First-principles data

[transition-state theory on optB88-vdW//r2SCAN+rVV10] bare Mo(110), reaction nPrCOOH → C4H7O2* + H* (by C-H scission; nPrCOOH = butanoic acid), 1.12 nm² cell, gas at 10 Pa (remark: r2SCAN+rVV10 missed its lab check on sticking probabilities; with estimated vibrations): common logarithm of the forward reaction rate coefficient (per second, from the adsorbed state) at 250 °C = 8.2
[transition-state theory on rev-vdW-DF2//r2SCAN+rVV10] a-HfO2 with a surface OH coverage of 6.7 per nm², reaction O-H* + HfCp2Me2 → O-Hf(C5H5)2Me* + CH4 (HfCp2Me2 = bis(cyclopentadienyl)dimethylhafnium) at a full inhibitor layer of aniline (bound by aniline + OH* → C6H6N* + H2O; 4.2 per nm²), less one molecule per cell,, supercell area 1.19 nm², p_gas = 10 Pa (remark: not checked against measurements; one patch of a glass that a learned potential made; with estimated vibrations): common logarithm of the forward reaction rate coefficient (per second, from the adsorbed state) at 250 °C = -8.1